DFT results

With GGA-PBEsol, we obtain for Ag3 P11 (space group Cm, #8) (at 3 GPa) a hole mass (harmonic mean over directions) of 0.316 m_e. With rVV10, we obtain for C16H10HgN4O2 (space group P-1, #2) (at 1.5 GPa) a hole mass (harmonic mean over directions) of 1.391 m_e. With GGA-PBEsol, we obtain for Mg2AgF5 (space group Cmcm) (remark: doubtful) a hole mass (harmonic mean over directions) of 4.127 m_e. With LDA, we obtain for a sheet of PbI2 (-1% biaxial strain in its plane) a hole mass (harmonic mean over directions) of 0.890 m_e. Calculations on Br6 N1 O2 P1 (space group C2/m, #12) with mBEEF (remark: doubtful) yield a hole mass (harmonic mean over directions) of 1.523 m_e. With r2SCAN+D3(BJ), we obtain for Hf3 S5 Se1 (space group Cm, #8) (+1.5% shear strain between [010] and [100]) a hole mass (harmonic mean over directions) of 0.414 m_e, an energy relative to the unstrained cell of 0.378 meV/atom and a shear stress of 0.353 GPa. With GGA-PBEsol, we obtain for alpha-SnS (+0.8% biaxial strain in the (001) plane) (remark: doubtful: it relaxed to a cell whose proportions differ from the given one's by over 8%) a hole mass (harmonic mean over directions) of 0.209 m_e, an energy relative to the unstrained cell of 0.501 meV/atom and a mean in-plane stress, positive in tension of 0.440 GPa. Experimentally, unstrained SnS (orthorhombic, Pnma) has a hole mass of 0.95 m_e (density-of-states). With r²SCAN, we obtain for Sr3Sc2Cu2O5Se2 (space group I4/mmm) a hole mass (harmonic mean over directions) of 0.954 m_e. Calculations on Al1 Cl3 (space group P21/c, #14) (at 8 GPa) with GLLB-SC yield a hole mass (harmonic mean over directions) of 1.339 m_e. Calculations on As1 P3 S8 Se8 Tl4 (space group C2, #5) with GGA-PBEsol yield a hole mass (harmonic mean over directions) of 0.510 m_e. Calculations on Cd1 Ga1 In1 O4 (space group R3m, #160) with GGA-PBEsol (remark: doubtful) yield a hole mass (harmonic mean over directions) of 0.909 m_e. Calculations on HfSnS2Se2 (space group P-3m1) with GLLB-SC yield a hole mass (harmonic mean over directions) of 0.379 m_e. With r2SCAN+D3(BJ), we obtain for C14H24Si2 (space group C2/m, #12) (at 0.5 GPa) (remark: doubtful) a hole mass (harmonic mean over directions) of 2.545 m_e. Calculations on C6 Co1 Cs2 N6 Na1 (space group Fm-3m, #225) (+3.6% biaxial strain in the (001) plane, other dimensions held) with GGA-PBEsol (remark: doubtful) yield a hole mass (harmonic mean over directions) of 4.940 m_e. Calculations on Cd3 Mg3 S4 Se2 (space group P3m1, #156) (-1.5% biaxial strain in the (0001) plane) with GGA-PBEsol yield a hole mass (harmonic mean over directions) of 0.444 m_e, an energy relative to the unstrained cell of 3.320 meV/atom and a mean in-plane stress, positive in tension of -1.346 GPa. Calculations on Mg2 Pb1 Se2 Te1 (space group Cmc21, #36) with LAK yield a hole mass (harmonic mean over directions) of 1.213 m_e. With GLLB-SC, we obtain for urea (CH4N2O) (at 1 GPa) a hole mass (harmonic mean over directions) of 5.191 m_e. Calculations on Al1 Bi1 Ga2 N4 (space group Ama2, #40) with GGA-PBEsol (remark: doubtful: it relaxed to a cell whose proportions differ from the given one's by over 8%) yield a hole mass (harmonic mean over directions) of 0.902 m_e and an energy relative to the I-4 order of 0.795 meV/atom. With HSE, we obtain for Cr1 Hf1 Na1 Te4 (space group Cm, #8) a hole mass (harmonic mean over directions) of 0.382 m_e and a largest spin moment on one atom of 3.432 μB. Calculations on C16H28CuN2O2 (space group C2/c, #15) (-1.5% biaxial strain in the (100) plane) with r2SCAN+D4 (remark: doubtful) yield a hole mass (harmonic mean over directions) of 5.885 m_e. Calculations on N1 O3 Sr2 Ta1 (space group Immm, #71) (at 6 GPa) with BEEF-vdW yield a hole mass (harmonic mean over directions) of 0.359 m_e. With vdW-DF-C09, we obtain for C6 Cl4 O2 (space group P21/c, #14) a hole mass (harmonic mean over directions) of 1.814 m_e. Calculations on TeCl4 (space group I41/amd) with rev-vdW-DF2 (remark: doubtful) yield a hole mass (harmonic mean over directions) of 2.772 m_e. Calculations on Mo3 S4 Se2 (space group Cm, #8) (+1.5% biaxial strain in the (001) plane) with rev-vdW-DF2 yield a hole mass (harmonic mean over directions) of 0.821 m_e, an energy relative to the unstrained cell of 2.719 meV/atom and a mean in-plane stress, positive in tension of 1.624 GPa.